Computed values

When orthorhombic PtAu2Zn4 (No. 65) is calculated with DFT-r2SCAN, the single-crystal elastic constant C11 is 145 GPa, the single-crystal elastic constant C12 is 123 GPa, the single-crystal elastic constant C13 is 111 GPa, the single-crystal elastic constant C22 is 207 GPa, the single-crystal elastic constant C23 is 83.7 GPa and the single-crystal elastic constant C33 is 172 GPa. When monoclinic Ba3Sr2CaO6 (No. 12) is calculated with DFT-HSE06, the calculated VBM–CBM gap is 3.95 eV. We ran DFT-r2SCAN on orthorhombic LiCa7Ge3H3 (No. 62) and found that its conduction-band effective mass is 0.80 m₀. When monoclinic KCa2NpBr8 (No. 10) is calculated with r2SCAN+rVV10 shifted to the HSE06 gap, the direct absorption edge (α = 1 μm⁻¹) is 4.96 eV, the calculated offset of the absorption onset above the band gap is 1.14 eV, the direct absorption edge (α = 10 μm⁻¹) is 5.17 eV, the absorption coefficient at 589 nm from direct transitions is 0.00 per μm and the limiting efficiency of a 0.5-micrometre-thick solar cell based on the direct absorption spectrum is 0.0 %.